DFT results

According to r²SCAN, Nᵢ in C54-TiSi₂ has a binding energy of one added N atom of -0.56 eV, a volume that one added N atom takes up of 8.4 Å³ and a change of the cell's net moment with one N atom added of 0.00 μB. At the r2SCAN+rVV10 level, Au₆InAl₂ [I4/mmm, #139] shows a formation energy of -0.2 eV per atom.